Calculated properties

Task: estimate the r2SCAN+rVV10 result for C₁₃H₁₅ClN₄O₃ (P1).
Answer: mean Bader atomic volume of carbon 7.2 Å3, mean Bader atomic volume of hydrogen 6.6 Å3, mean Bader atomic volume of oxygen 15.0 Å3, mean Bader atomic volume of nitrogen 14.5 Å3 and mean Bader atomic volume of chlorine 28.9 Å3

Q: What does r²SCAN give for Ba2Au4ZnSi3 (P-4m2)?
A: The mean Bader atomic volume of barium is 24.2 Å3, the mean Bader atomic volume of gold is 24.9 Å3, the mean Bader atomic volume of zinc is 14.7 Å3 and the mean Bader atomic volume of silicon is 17.4 Å3.

Q: What does r²SCAN give for HfLiRbF₆ (P3̄1c)?
A: The mean Bader atomic volume of rubidium is 27.2 Å3, the mean Bader atomic volume of lithium is 3.0 Å3, the mean Bader atomic volume of hafnium is 9.8 Å3 and the mean Bader atomic volume of fluorine is 17.0 Å3.

Task: estimate the r²SCAN result for Cu₄La₁₁Si₆ (C2/m).
Answer: mean Bader atomic volume of lanthanum 26.0 Å3, mean Bader atomic volume of copper 19.3 Å3 and mean Bader atomic volume of silicon 32.3 Å3

Q: What does r²SCAN give for CoPdSn4 (P4/mmm)?
A: The mean Bader atomic volume of cobalt is 15.1 Å3, the mean Bader atomic volume of palladium is 20.7 Å3 and the mean Bader atomic volume of tin is 22.4 Å3.

Task: estimate the r²SCAN result for Pt₂Rh₂La₃Ge₄ (Immm).
Answer: mean Bader atomic volume of lanthanum 21.2 Å3, mean Bader atomic volume of rhodium 19.3 Å3, mean Bader atomic volume of platinum 26.1 Å3 and mean Bader atomic volume of germanium 18.7 Å3

Q: What does r²SCAN give for CsEuW2O8 (C2/c)?
A: The mean Bader atomic volume of cesium is 28.8 Å3, the mean Bader atomic volume of europium is 15.2 Å3, the mean Bader atomic volume of tungsten is 9.2 Å3 and the mean Bader atomic volume of oxygen is 13.4 Å3.

Task: estimate the r²SCAN result for La2Pd3AuGa4 (P-4m2).
Answer: mean Bader atomic volume of lanthanum 22.1 Å3, mean Bader atomic volume of palladium 22.1 Å3, mean Bader atomic volume of gold 23.8 Å3 and mean Bader atomic volume of gallium 16.2 Å3

Q: What does r²SCAN give for La3Ge5 (P-62c)?
A: The mean Bader atomic volume of lanthanum is 23.7 Å3 and the mean Bader atomic volume of germanium is 25.5 Å3.

Q: What does r²SCAN give for BaTe₃O₇ (P2₁/c)?
A: The mean Bader atomic volume of barium is 25.0 Å3, the mean Bader atomic volume of tellurium is 18.1 Å3 and the mean Bader atomic volume of oxygen is 14.8 Å3.

Task: estimate the r2SCAN+rVV10 result for ErPr₂K₃Te₆ (C2/m).
Answer: mean Bader atomic volume of potassium 22.3 Å3, mean Bader atomic volume of praseodymium 22.2 Å3, mean Bader atomic volume of erbium 17.3 Å3 and mean Bader atomic volume of tellurium 51.3 Å3

Task: estimate the r2SCAN+rVV10 result for Fr₂SiSe₄ (C2/m).
Answer: mean Bader atomic volume of francium 44.0 Å3, mean Bader atomic volume of silicon 8.4 Å3 and mean Bader atomic volume of selenium 38.6 Å3

Q: What does r2SCAN+rVV10 give for Ba2Cd2As3 (C2/m)?
A: The mean Bader atomic volume of barium is 27.6 Å3, the mean Bader atomic volume of cadmium is 22.4 Å3 and the mean Bader atomic volume of arsenic is 33.5 Å3.

Q: What does r²SCAN give for Mn2Rh3Zn (Cmmm)?
A: The mean Bader atomic volume of manganese is 10.2 Å3, the mean Bader atomic volume of rhodium is 17.0 Å3 and the mean Bader atomic volume of zinc is 10.8 Å3.

Task: estimate the r²SCAN result for Sn₆Ir₄Hf (I4̄2m).
Answer: mean Bader atomic volume of hafnium 16.9 Å3, mean Bader atomic volume of iridium 23.1 Å3 and mean Bader atomic volume of tin 20.4 Å3

Task: estimate the r²SCAN result for Pt₂Y₆AsSe₃ (C2/m).
Answer: mean Bader atomic volume of yttrium 15.6 Å3, mean Bader atomic volume of platinum 34.6 Å3, mean Bader atomic volume of arsenic 33.1 Å3 and mean Bader atomic volume of selenium 32.9 Å3